Task: estimate the PBEsol, harmonic result for KAgTe (potassium silver telluride) in P6_3/mmc, no. 194 (element: Ag).
Answer: frequency of the lowest optical phonon at the zone's centre by PBEsol (negative if imaginary) 37 cm⁻¹, highest phonon at Γ without the LO shift by PBEsol 147 cm⁻¹, lowest phonon among the waves that double the cell (negative if imaginary) by PBEsol 25 cm⁻¹, most imaginary phonon (negative, or 0 if there is none) by PBEsol 0 cm⁻¹, top of the phonon spectrum by PBEsol 165 cm⁻¹ and mean phonon frequency by PBEsol 93 cm⁻¹

Task: estimate the r2SCAN result for Na2Ba2O in Fd-3m.
Answer: computed band gap 0.0 eV

Task: estimate the r2SCAN result for LiVMoO6 in R3.
Answer: volume 11 Å³/atom

Q: What does PBEsol give for Hf3TiSn2B4 (hafnium titanium tin boride) in P3m1, no. 156?
A: The volume is 14 Å³/atom.